At the DFT (LDA) level, an iron-for-silver substitution (Fe_Ag) in AgNCO (R-3, No. 148) (site fraction 1/6) (remark: doubtful: it includes the strain energy of another functional's geometry) shows a ΔE_sub of 0.68 eV.
At the DFT-PBEsol level, Al2In2Sc4ON7 (Cm, No. 8) (middle pair) (remark: doubtful) shows a pairwise interaction energy ΔE_int (positive = repulsive) of 0.347 eV.
According to DFT-r2SCAN, a neutral Sn-on-Pt antisite (5-fold site) in Ba2Pt3AgSn4 (P-4m2) (30-atom cell) has an average outward movement of the atoms coordinating the defect site of 0.190 Å and a largest displacement of a host atom of 0.472 Å.
At the DFT-HSE06 level, the (010) surface of Ru3GaAl2 (Cmmm) (12.6 Å film) shows an E_vac − E_F of 4.88 eV.
At the DFT (LDA) level, a neutral missing hafnium atom (v_Hf) in Ti2HfMgC (P4/mmm, No. 123) (30-atom cell, chemical potentials of the pure elements) (remark: doubtful: it includes the strain energy of another functional's geometry) shows an E_form of 4.07 eV.
According to PET-OMAD-S (machine-learned potential), Ag2GeSTe2 (Cmc21, No. 36) has an isotropic shear modulus μ (Hill approximation) of 13.88 GPa, an isotropic Young's modulus in the Voigt–Reuss–Hill (VRH) scheme of 37.81 GPa, a Poisson's ratio (Hill) of 0.363, a v_L (polycrystal) of 3.297 km s⁻¹, a v_t (polycrystal) of 1.531 km s⁻¹ and a Debye temperature Θ_D from the average sound velocity of 171.3 K.
At the SCAN0 level, ZrGe2N4 (R3m, No. 160) shows a calculated largest energy gap near the Fermi level of 2.876 eV and a calculated E_LUMO − E_HOMO of 2.876 eV.
At the DFT-HSE06 level, an indium-for-zinc substitution (In_Zn) (site 1 of 3) in Zn6CdMgS8 (P-42m, No. 111) (site fraction 1/12) shows a calculated largest energy gap near the Fermi level of 2.482 eV and a calculated E_LUMO − E_HOMO of 0.000 eV.
At the DFT-r2SCAN level, the (001) IrSrO4 surface (C2/c, No. 15) (film thickness 7.6 Å) shows a DOS near E_F (about ±0.2 eV) of 0.696 states/eV per atom.
At the DFT (LDA) level, the (0001) Al4Rh3 surface (R-3m, No. 166) (film thickness 13.4 Å) (remark: doubtful: it includes the strain energy of another functional's geometry) shows a γ_surf of 1.68 J m-2.
According to DFT-PBEsol, neutral hydrogen at an interstitial site (H_i) in YB (Cmcm, No. 63) (36 atoms/cell) has a DOS near E_F (about ±0.4 eV) of 0.646 states/eV per atom.
At the DFT-r2SCAN level, a (001) film of La4GeSb (~9 Å thick, indexed on the ordered crystal's axes, outermost Sb replaced by As) shows an E_vac − E_F of 3.13 eV.
At the r2SCAN+D3(BJ) level, V2SeS3H2 (Pm, No. 6) (remark: doubtful) shows an effective mass of electrons of 0.93 m₀.
According to r2SCAN+D3(BJ), a sheet of TaSn3SSe7 (Pm) (1 layer) has a mean distance to the closest neighbouring atom of 2.628 Å, a thickness excluding van der Waals radii of 3.243 Å, an a-axis length of 3.719 Å and a lattice constant b of 13.35 Å.
At the DFT (LDA) level, Au2Pd6V (C2/m, No. 12) shows a DOS near E_F (about ±0.4 eV) of 0.969 states/eV per atom, a spin polarisation in the vicinity of the Fermi level of 22.13 % and a highest spin magnetic moment among all atomic sites of 0.811 μ_B.
At the DFT (LDA) level, CaPbSn2S4 (Imma) (remark: doubtful: the gap is so narrow that the bands may be crossed or inverted) shows a calculated band gap of 0.11 eV.